Relaxed structures from a DFT study of interstitial H in amorphous Sn-Zn oxide (Sn:Zn = 1:2)

They can include metastable forms and reference structures, such as a clean host or a free molecule. Learned potentials proposed many of the starting structures, and made any amorphous part.

A periodic cell (HO88Sn22Zn44, charge -1), relaxed in HSE06:
155
Lattice="12.4159 0 0 0 12.4159 0 0 0 12.4159" pbc="T T T"
O 1.972 6.178 0.101
Sn 4.958 8.839 0.127
Sn 2.351 4.175 0.244
Zn 8.855 8.589 0.164
O 2.938 9.043 0.27
O 0.834 10.773 0.42
Sn 5.23 12.035 0.595
Zn 12.031 0.334 0.706
O 2.857 2.268 0.698
O 9.085 4.095 0.663
O 10.538 11.532 0.682
O 3.18 11.793 0.771
O 0.231 8.012 1.027
Zn 11.577 9.926 1.246
Zn 8.702 11.975 1.243
O 8.57 1.465 1.253
Sn 11.226 3.996 1.378
Zn 7.445 4.916 1.478
O 4.431 7.325 1.506
Sn 2.241 7.569 1.531
O 0.816 3.856 1.629
O 3.932 4.532 1.567
O 5.458 10.248 1.617
Zn 4.86 2.827 1.784
O 9.939 8.782 1.761
O 5.142 0.957 2.128
Zn 11.238 7.274 2.133
Sn 1.929 10.887 2.092
Zn 1.644 2.127 2.253
O 10.487 5.569 2.317
O 0.599 0.543 2.374
O 6.753 3.426 2.627
O 10.738 2.709 2.827
O 2.564 9.126 2.782
Zn 8.744 2.491 2.895
O 8.396 11.207 2.993
O 1.961 6.344 3.139
O 0.092 10.479 3.057
O 7.061 6.137 3.225
Zn 5.166 6.736 3.172
Zn 2.979 4.692 3.3
Zn 6.512 10.511 3.262
Zn 9.293 9.464 3.477
Zn 4.025 0.515 3.626
O 2.823 2.795 3.737
O 2.462 11.775 3.778
O 11.632 7.295 4.04
O 4.764 5.007 4.2
Zn 10.187 5.561 4.274
O 7.502 9.128 4.287
Sn 0.485 12.214 4.297
Sn 6.756 4.437 4.38
Zn 12.25 9.127 4.408
O 5.576 11.82 4.437
Zn 11.651 2.834 4.486
O 8.791 4.068 4.532
Zn 3.137 8.743 4.532
Zn 9.211 12.062 4.478
O 8.501 1.393 4.652
Zn 7.565 7.292 4.723
O 11.934 4.724 4.938
Sn 0.776 6.329 4.899
O 11.014 12.276 4.921
Zn 6.615 0.977 4.96
O 4.638 7.555 5.046
O 0.713 1.672 5.071
O 10.415 9.494 5.203
O 1.39 8.227 5.254
O 3.715 0.939 5.567
O 2.294 5.21 5.619
O 9.166 6.659 5.634
Sn 2.528 2.547 5.722
O 6.711 2.881 5.675
O 0.586 10.964 5.93
Sn 4.279 5.567 6.1
O 6.482 5.576 6.107
O 3.58 9.873 6.104
Sn 8.799 2.774 6.162
Zn 7.802 9.76 6.163
Sn 4.627 11.699 6.331
O 10.812 2.785 6.372
O 4.02 3.615 6.634
Zn 10.564 7.939 6.588
Sn 10.985 10.995 6.593
O 8.865 11.31 6.57
O 12.074 6.522 6.79
Zn 1.628 9.531 6.755
O 6.053 10.357 6.814
O 6.091 0.646 6.881
O 7.068 8.024 6.891
Sn 5.101 8.569 6.899
Zn 11.274 4.626 6.969
Zn 5.488 2.49 7.237
Zn 12.254 1.632 7.294
Sn 8.046 6.321 7.417
O 1.684 2.112 7.48
O 8.86 4.407 7.465
O 4.297 6.822 7.641
O 11.527 9.437 7.731
O 11.186 0.121 7.779
Zn 7.588 12.248 7.803
O 8.511 1.853 8.024
O 1.758 8.105 8.045
O 3.822 11.861 8.136
O 9.535 7.406 8.181
Zn 2.815 0.96 8.616
Sn 0.495 6.62 8.594
O 6.047 3.324 8.826
O 12.013 4.811 8.829
O 4.656 9.078 8.792
Zn 10.091 1.08 9.024
Sn 7.931 3.678 9.198
O 7.447 5.716 9.285
Zn 0.156 9.578 9.429
Zn 4.979 10.929 9.375
O 11.843 1.961 9.478
O 2.219 6.014 9.458
Sn 3.29 7.788 9.463
O 6.87 11.58 9.506
O 3.487 2.373 9.687
Zn 2.753 4.149 9.709
Zn 9.938 8.102 9.884
O 12.004 7.634 10.087
O 2.034 9.323 10.17
O 9.651 3.774 10.339
O 11.958 11.146 10.281
Zn 0.297 0.453 10.438
O 2.239 12.368 10.441
Sn 11.8 3.659 10.515
Zn 5.205 2.958 10.564
Zn 7.008 0.642 10.806
O 9.297 0.675 10.764
O 7.377 2.618 10.939
Zn 7.099 6.796 10.935
O 9.285 9.702 10.912
Zn 7.437 10.325 10.92
O 1.294 3.673 11.01
O 4.531 7.417 11.05
Zn 10.285 11.336 11.133
O 3.976 4.352 11.329
Zn 3.126 1.4 11.434
O 9.077 7.103 11.356
O 4.616 10.594 11.354
Sn 2.443 10.679 11.528
O 5.138 1.056 11.587
Zn 9.541 5.369 11.671
Zn 0.206 6.843 11.812
O 6.873 8.669 11.908
H 0.535 1.052 12.005
Sn 9.106 2.334 11.995
O 11.517 5.186 11.953
O 11.121 2.584 12.272
O 6.632 5.663 12.399
Zn 4.74 5.797 12.388
O 7.17 11.738 12.373

A periodic cell (HO88Sn22Zn44, charge -1), relaxed in r2SCAN:
155
Lattice="12.4159 0 0 0 12.4159 0 0 0 12.4159" pbc="T T T"
O 2.12 6.116 0.103
O 7.241 11.894 0.055
Sn 2.394 4.128 0.221
O 6.595 5.666 0.18
Sn 5.008 8.868 0.243
Zn 8.915 8.656 0.289
O 2.99 9.25 0.5
O 0.793 10.72 0.54
O 9.207 4.075 0.629
Sn 5.302 12.006 0.705
O 2.867 2.274 0.822
O 10.496 11.659 0.82
O 3.266 11.927 0.869
O 0.328 7.925 1.076
O 8.951 1.418 1.381
Sn 11.291 4.093 1.382
Zn 11.561 10.153 1.446
Zn 8.629 11.899 1.381
Zn 11.142 0.969 1.546
Zn 7.656 4.864 1.513
O 4.404 7.328 1.48
O 0.869 3.889 1.647
O 4.093 4.52 1.604
Sn 2.291 7.518 1.588
Zn 4.934 2.79 1.826
O 5.492 10.262 1.803
O 10.004 8.872 1.869
Sn 2.111 10.723 2.028
Zn 11.285 7.328 2.146
O 5.258 0.972 2.237
Zn 1.62 2.132 2.34
O 10.459 5.627 2.333
O 0.367 0.738 2.495
Zn 5.316 6.041 2.473
O 6.847 3.388 2.666
O 10.783 2.707 2.806
Zn 8.729 2.514 3.002
O 2.556 9.014 2.958
O 0.173 10.492 3.139
O 8.342 11.179 3.127
O 7.136 6.056 3.199
O 1.961 6.264 3.181
Zn 2.998 4.659 3.331
Zn 6.451 10.518 3.477
Zn 9.243 9.424 3.599
Zn 4.022 0.567 3.701
O 2.46 11.848 3.658
O 2.834 2.789 3.781
O 11.634 7.312 4.073
O 4.795 5.047 4.205
Zn 10.126 5.658 4.309
Sn 0.517 12.217 4.301
Sn 6.764 4.419 4.447
Zn 11.656 2.825 4.509
O 7.451 9.125 4.48
Zn 12.317 9.122 4.458
O 8.819 4.071 4.575
O 5.526 11.874 4.605
Zn 9.151 12.061 4.598
O 8.432 1.396 4.717
Zn 3.212 8.665 4.658
Zn 7.289 7.266 4.761
O 11.864 4.716 4.937
Sn 0.756 6.297 4.926
O 10.995 12.333 4.979
Zn 6.527 1.048 5.129
O 0.698 1.68 5.185
O 10.437 9.522 5.2
O 4.659 7.602 5.366
O 1.422 8.171 5.374
O 9.059 6.757 5.635
O 3.563 0.946 5.668
O 2.27 5.166 5.681
Sn 2.513 2.682 5.794
O 6.686 2.936 5.817
O 0.588 10.962 5.966
Sn 4.29 5.67 6.136
O 6.518 5.701 6.113
Sn 8.749 2.789 6.231
O 3.537 9.934 6.2
O 10.767 2.753 6.378
Zn 7.749 9.734 6.35
Sn 4.524 11.763 6.497
O 4.111 3.697 6.576
Zn 10.495 7.963 6.565
Sn 10.976 11.015 6.594
O 8.832 11.338 6.645
O 12.005 6.519 6.784
Zn 1.65 9.555 6.807
Zn 11.155 4.631 6.978
O 6.001 10.442 7.018
O 5.976 0.731 7.054
Zn 12.237 1.689 7.204
Sn 5.035 8.634 7.153
O 7.008 8.114 7.261
O 8.913 4.461 7.513
Sn 8.034 6.378 7.496
O 1.598 2.351 7.561
Zn 5.292 2.518 7.58
O 11.342 9.449 7.744
O 11.356 0.06 7.932
O 4.25 6.808 7.853
Zn 7.44 12.154 7.868
O 8.48 1.883 8.091
O 9.562 7.411 8.219
O 1.54 8.31 8.281
O 3.651 11.902 8.318
Zn 2.726 1.101 8.623
Sn 0.388 6.591 8.601
O 11.95 4.769 8.81
Zn 10.006 1.105 8.974
O 6.129 3.49 8.974
O 4.329 9.186 8.954
O 3.83 2.535 9.129
Sn 8.003 3.731 9.298
O 11.728 1.992 9.431
O 7.575 5.777 9.445
O 2.131 5.895 9.363
Zn 12.405 9.344 9.352
Zn 2.821 4.091 9.514
Sn 3.213 7.639 9.601
Zn 4.791 11.007 9.622
O 6.797 11.598 9.599
Zn 0.05 0.203 9.752
Zn 9.8 8.139 9.939
O 11.771 7.527 10.061
O 1.747 0.986 10.435
O 9.721 3.763 10.42
O 12.143 10.9 10.437
Sn 11.857 3.648 10.505
H 1.535 1.959 10.562
Zn 5.144 2.803 10.583
O 9.453 0.613 10.784
Zn 6.976 0.655 10.824
O 1.737 8.372 10.82
O 1.39 3.514 10.922
O 7.455 2.539 11.039
O 9.254 9.769 11
Zn 7.177 6.795 11.127
O 4.616 7.428 11.093
Zn 7.333 10.34 11.068
O 3.956 4.252 11.27
Sn 1.998 10.374 11.322
Zn 10.397 11.313 11.301
O 9.133 7.133 11.511
O 5.08 10.568 11.522
O 5.02 1.031 11.596
Zn 9.697 5.414 11.649
Zn 0.425 7.032 11.72
Zn 3.016 0.888 11.911
O 11.659 5.167 11.943
Sn 9.22 2.264 12.001
Zn 4.745 5.766 12.142
O 6.961 8.616 12.12
O 11.27 2.481 12.364

A periodic cell (HO88Sn22Zn44, charge -1), relaxed in HSE06:
155
Lattice="12.4159 0 0 0 12.4159 0 0 0 12.4159" pbc="T T T"
O 2.152 6.1 0.117
O 7.231 11.89 0.068
Sn 2.388 4.114 0.241
O 6.548 5.661 0.202
Sn 5 8.864 0.245
Zn 8.908 8.637 0.284
O 2.99 9.234 0.495
O 0.795 10.694 0.544
O 9.209 4.087 0.618
Sn 5.293 11.991 0.692
O 2.853 2.268 0.842
O 10.486 11.677 0.814
O 3.264 11.9 0.873
O 0.354 7.894 1.075
O 8.954 1.446 1.37
Sn 11.287 4.098 1.37
Zn 8.625 11.932 1.392
Zn 11.139 0.988 1.53
Zn 7.644 4.844 1.5
O 4.402 7.328 1.476
Zn 11.544 10.184 1.452
O 0.853 3.888 1.632
O 4.07 4.505 1.627
Sn 2.299 7.51 1.591
Zn 4.918 2.776 1.837
O 5.493 10.259 1.791
O 10.01 8.87 1.861
Sn 2.102 10.704 2.023
O 5.245 0.948 2.221
Zn 11.302 7.335 2.154
O 10.485 5.626 2.327
Zn 1.601 2.139 2.359
Zn 5.325 6.017 2.441
O 0.345 0.741 2.503
O 6.838 3.386 2.681
O 10.787 2.732 2.802
O 2.575 9.013 2.943
Zn 8.735 2.522 3.012
O 0.17 10.487 3.137
O 8.356 11.19 3.135
O 7.135 6.044 3.197
O 1.948 6.277 3.182
Zn 2.999 4.682 3.366
Zn 6.467 10.514 3.46
Zn 9.25 9.429 3.592
O 2.433 11.839 3.636
Zn 4.044 0.476 3.684
O 2.783 2.823 3.807
O 11.638 7.315 4.083
O 4.806 5.061 4.211
Zn 10.141 5.66 4.308
Sn 0.498 12.206 4.289
Sn 6.762 4.426 4.449
Zn 11.668 2.849 4.506
O 7.458 9.113 4.459
Zn 12.303 9.133 4.472
O 8.812 4.079 4.578
O 5.551 11.861 4.616
Zn 9.137 12.067 4.63
O 8.439 1.411 4.736
Zn 3.211 8.666 4.657
Zn 7.291 7.255 4.758
Sn 0.765 6.323 4.935
O 11.886 4.737 4.958
O 10.991 12.311 4.983
Zn 6.536 1.056 5.15
O 0.691 1.657 5.169
O 10.429 9.525 5.211
O 4.659 7.609 5.376
O 1.417 8.197 5.366
O 3.588 0.916 5.638
O 9.054 6.754 5.642
O 2.29 5.256 5.696
Sn 2.529 2.618 5.789
O 6.698 2.951 5.818
O 0.579 10.968 5.959
Sn 4.284 5.678 6.131
O 6.514 5.697 6.115
Sn 8.755 2.814 6.231
O 3.556 9.942 6.2
Zn 7.752 9.709 6.327
O 10.767 2.768 6.37
O 4.09 3.695 6.538
Sn 4.542 11.757 6.5
Zn 10.494 7.96 6.579
Sn 10.976 11.013 6.597
O 8.83 11.319 6.649
O 12.021 6.535 6.799
Zn 1.662 9.566 6.8
Zn 11.184 4.634 6.986
O 6.01 10.437 7.023
O 5.978 0.73 7.055
Sn 5.036 8.628 7.147
Zn 12.232 1.659 7.158
O 6.995 8.102 7.245
O 1.603 2.293 7.527
O 8.91 4.478 7.508
Sn 8.027 6.377 7.493
Zn 5.297 2.549 7.565
O 11.339 9.461 7.744
O 4.252 6.811 7.845
O 11.347 0.062 7.925
Zn 7.398 12.078 7.86
O 8.503 1.932 8.087
O 9.527 7.434 8.216
O 1.541 8.321 8.282
O 3.67 11.908 8.308
Zn 2.748 1.106 8.646
Sn 0.402 6.607 8.605
O 11.977 4.782 8.819
O 4.33 9.181 8.937
Zn 10.012 1.128 8.971
O 6.148 3.465 8.985
O 3.826 2.566 9.113
Sn 8.013 3.728 9.285
O 11.737 1.998 9.439
O 7.571 5.762 9.432
O 2.137 5.918 9.361
Zn 12.4 9.355 9.354
Zn 2.816 4.108 9.552
Sn 3.214 7.651 9.589
Zn 4.792 10.998 9.622
O 6.796 11.592 9.616
Zn 0.054 0.212 9.761
Zn 9.794 8.131 9.945
O 11.779 7.529 10.053
O 1.758 0.991 10.442
O 9.728 3.765 10.405
O 12.129 10.912 10.434
Sn 11.864 3.651 10.499
H 1.542 1.955 10.57
Zn 5.136 2.8 10.575
O 9.457 0.631 10.784
Zn 6.991 0.654 10.842
O 1.747 8.37 10.808
O 1.383 3.516 10.94
O 7.476 2.543 11.035
O 9.245 9.762 11.012
Zn 7.157 6.77 11.14
O 4.604 7.439 11.081
Zn 7.325 10.331 11.085
O 3.945 4.233 11.296
Sn 2.006 10.361 11.333
Zn 10.38 11.317 11.295
O 9.107 7.116 11.503
O 5.076 10.557 11.528
O 5.018 1.024 11.6
Zn 9.717 5.413 11.629
Zn 0.455 7.03 11.716
Zn 3.013 0.883 11.936
O 11.664 5.157 11.931
Sn 9.226 2.28 11.992
Zn 4.694 5.784 12.14
O 6.943 8.606 12.13
O 11.261 2.495 12.361
